Calculated properties

Calculations on vanadium (V, which isn't a vacancy) on Al's site in ScAl7N8 (space group Cm) (an ordered alloy, on the 2a site with 4 N neighbours at a mean 1.91 Å) with DD-RSH-CAM yield a nearest-neighbor V-N distance (charge state +2) of 1.77 Å, a displacement of V from the lattice site in charge state +2 of 0.01 Å, a nearest-neighbor V-N distance (charge state +1) of 1.85 Å, a displacement of V from the lattice site in charge state +1 of 0.05 Å, a nearest-neighbor V-N distance (charge state 0) of 1.94 Å and a displacement of V from the lattice site in charge state 0 of 0.08 Å.